DFT results

| Formula | Symmetry | Functional | Result |
|---|---|---|---|
| MoNSeO7 | P21 | r2SCAN+rVV10 | calculated band-gap energy 2.02 eV |
| Ni3SiO5 | P21/m | r2SCAN+U | volume 11.0 A^3/atom |
| Li4Mg4Zn4Ta7VN20 | P1 | HSE06 | mass density 6.47 g/cm^3; energy relative to the most stable decomposition products 57 meV/atom |
| pyrite-type iron diselenide | - | r2SCAN | net magnetization 0.00 μB/atom |